DFT results

DD-RSH-CAM gives interstitial As in Zn4SeS3 [P-43m] (an ordered alloy) a distance from the As atom to its nearest neighbour, S (charge +1) of 2.27 Å, a distance from the As atom to its nearest neighbour, S (charge 0) of 2.15 Å and a distance from the As atom to its nearest neighbour, S (charge -1) of 2.22 Å.